DFT-HSE06 gives a (100)-oriented In2 P1 Sb1 surface (No. 46) (10.9-Å-thick slab) an electron affinity (EA) of 3.95 eV. GAM gives a (110)-oriented Ba2 Cd1 P2 surface (No. 36) (12.9-Å-thick slab) an electron affinity (EA) of 1.86 eV. DFT-PBEsol gives a (010)-oriented Au2 Rb2 Se1 Te1 surface (No. 38) (3.5-Å-thick slab) (remark: doubtful: the cells may differ in a second way, such as a distortion that only some of them made, so their differences needn't come from the stated change) an electron affinity (EA) of 2.66 eV. DFT-HSE06 gives a (10-10)-oriented Cd6 S2 Se3 Te1 surface (No. 157) (19.3-Å-thick slab) an electron affinity (EA) of 4.18 eV. mTASK predicts that a sheet of Mo2SeS3 (Pm) (2 layers) (remark: doubtful) has an electron affinity (EA) of 4.47 eV. DFT-HSE06 gives a 2D slab of Cl1 H2 La1 an electron affinity (EA) of 3.48 eV. DFT (LDA) gives the (101) surface of RbSrSb (P4/nmm) (9.3 Å film) an electron affinity (EA) of 2.15 eV. N12 predicts that a (11-20)-oriented Al1 C1 O1 Y1 surface (No. 166) (8.6-Å-thick slab) has an electron affinity (EA) of 2.24 eV.